Formula, Space group, Case, Theory, Result
B1 ScS, -, +4.5% (111) biaxial strain, PET-OMat-S (machine-learned potential), E_strain 25.41 meV per atom; ⟨σ_∥⟩ (tension positive) 5.427 GPa
InS, -, "free-standing 2D crystal, under an in-plane biaxial strain of +1.6%", PET-OMat-S (machine-learned potential), "E_strain 3.850 meV per atom; average in-plane stress σ_2D (+ tensile, − compressive) 1.123 N/m"
In2GaAlO6, R3, +0.75% uniaxial strain along [0001], MACE-MPA-0 (machine-learned potential), "E_strain 0.478 meV per atom; uniaxial stress (+ tensile, − compressive) 1.835 GPa"
Si6GeC5, #157, +2% (0001) biaxial strain, PET-OMat-S (machine-learned potential), E_strain 13.20 meV per atom; ⟨σ_∥⟩ (tension positive) 8.525 GPa
ScInAl2O6, #164, "under uniaxial strain of +2% in the [11-20] direction, other dimensions fixed", DFT (PBEsol), "E_strain 3.694 meV per atom; uniaxial stress (+ tensile, − compressive) 5.905 GPa"
WMoS2Te2, #187, +1.5% [11-20]/[0001] shear strain, MACE-MPA-0+D3(BJ) (machine-learned potential), E_strain 0.196 meV per atom; shear stress τ 0.192 GPa
LiSrGaP2, #119, uniaxial strain ∥ [110]: +2%, SevenNet-l3i5 (machine-learned potential), "E_strain 1.338 meV per atom; uniaxial stress (+ tensile, − compressive) 1.048 GPa"
CoPdNi, #156, -3% (11-20) biaxial strain, EAM (force field), E_strain 19.04 meV per atom; ⟨σ_∥⟩ (tension positive) -8.151 GPa
KLiTa2O6, #146, "+1.5% biaxial strain parallel to (0001), zero out-of-plane strain", SevenNet-l3i5 (machine-learned potential), E_strain 5.087 meV per atom; ⟨σ_∥⟩ (tension positive) 4.527 GPa
BaPbSn2O6, #123, +3.6% [100]/[001] shear strain, DFT (PBEsol), E_strain 4.761 meV per atom; shear stress τ 3.066 GPa
Cd2Zr2P3Cl3, #12, uniaxial strain ∥ [001]: +1%, PBE+D3(BJ), "E_strain 0.510 meV per atom; uniaxial stress (+ tensile, − compressive) 0.733 GPa"
WTiO4, #65, "under uniaxial strain of +2.25% in the [001] direction, other dimensions fixed", PET-OMAD-S (machine-learned potential), "E_strain 6.460 meV per atom; uniaxial stress (+ tensile, − compressive) 8.311 GPa"